lone copper atom on a free-standing one-layer 1T-ZrS2 membrane with one missing S atom in the top face, where it lands from above / r2SCAN+rVV10 / atoms-in-molecules (AIM) charge on Cu -0.36 e / nearest-neighbor Cu–Zr distance 2.79 Å
an extra Cu atom in amorphous Zr2Al2O7, charge +1, mean over cells' lowest sites / r²SCAN (remark: a learned potential made the glass) / atoms-in-molecules (AIM) charge on Cu 0.72 e / total magnetic moment 0 μ_B
gallium(III) antimonide (GaSb) (F-43m), Cu interstitial at the (111) coherent twin boundary, a rotation twin, charge +1 / r²SCAN / Bader charge of Cu at the lowest-energy site in the fault 0.06 e / distance between copper and its closest atom at the energetically most favorable site in the fault 2.485 Å / Q_Bader(Cu), far from the fault 0.10 e / dNN(Cu) far from the fault 2.588 Å
WSi2 (I4/mmm), Cu migration by the interstitial mechanism / r²SCAN / net atomic charge of Cu from Bader analysis, lowest-energy state -1.93 e / magnetic moment of Cu in the lowest-energy state 0.0 μ_B / ground-state relaxation volume 16.5 Å3 / closest Cu-Si contact in the lowest-energy structure 2.09 Å / closest Cu-W contact in the lowest-energy structure 2.58 Å
bare (111)-oriented copper surface, surface Cu atom (bonded to 9 Cu, and to Cl of the adsorbate; 0.1 Å above the adsorbate-free surface's top heavy atom; one of 3 alike) beside intact adsorbed TaCl5, coverage 1.14 per nm² / r2SCAN on r2SCAN+rVV10 geometries / ground-state q_Bader(Cu) 0.11 e / q_Bader(Cu) with the core hole (hole charge included) 0.62 e / initial-state ΔBE(Cu 2p3/2) range across like atoms (max − min) 0.11 eV
additional copper atom in the amorphous MgAl2O4 matrix, charge 0, mean over cells / r²SCAN (remark: a learned potential made the glass; charge or spin leaves the guest in some cells) / Bader net charge qB of Cu at the top of the migration barrier 0.50 e / N↑ − N↓ at the saddle point of migration 1 μ_B / closest-atom distance from Cu in the transition-state configuration for migration 1.85 Å / host strain energy at the saddle point of the hop 2.96 eV
VN (P-6m2), Cu on V's site / r²SCAN / partial charge on copper from Bader analysis 0.65 e / Cu magnetic moment 0.0 μ_B / defect relaxation volume 1.2 Å3 / shortest Cu-N interatomic distance 2.15 Å / shortest Cu-V interatomic distance 2.58 Å
one Cu atom on free-standing pristine monolayer 1T-PtS2, where it lands / r2SCAN+rVV10 / atoms-in-molecules (AIM) charge on Cu 0.54 e / nearest-neighbor Cu–S distance 2.27 Å
wolfram (W) (Pm-3n), migration of the Cu interstitial / r²SCAN / Bader charge on Cu at the saddle point -0.71 e / Cu magnetic moment at the saddle point 0.0 μ_B / V_rel (saddle point) 16.3 Å3 / minimum Cu-W distance at the transition state 2.13 Å
Cu on Ta's site in amorphous Ta50N32O18, mean over sites / r²SCAN (remark: a learned potential made the glass) / atoms-in-molecules (AIM) charge on Cu -0.03 e / QTAIM atomic volume of Cu 12.7 Å3 / atomic magnetic moment of Cu 0.0 μ_B / shortest interatomic distance from Cu 2.03 Å
additional copper atom in the amorphous Ru50Zr50 matrix, relaxed from the largest voids, mean over sites / r²SCAN (remark: a learned potential made the glass) / Bader charge of Cu at the saddle point of the lowest-barrier hop -0.73 e / Bader atomic volume of Cu at the saddle point of the lowest-barrier jump 16.2 Å3 / magnetic moment of Cu at the easiest hop's saddle 0.0 μ_B / closest-atom distance from Cu at the transition state of the lowest-barrier diffusion hop 2.48 Å
substitutional Cu on the Ta site in amorphous TaB2, mean over sites / r²SCAN (remark: a learned potential made the glass) / atoms-in-molecules (AIM) charge on Cu 0.22 e / QTAIM atomic volume of Cu 10.9 Å3 / atomic magnetic moment of Cu 0.0 μ_B / shortest interatomic distance from Cu 2.08 Å